TPSS run on Li2TaNbO6 [R3] (remark: doubtful: it includes the strain energy of another functional's geometry) finished: ΔE_mix vs. R3c LiNbO3 and R3c LiTaO3 = 1.063 meV per atom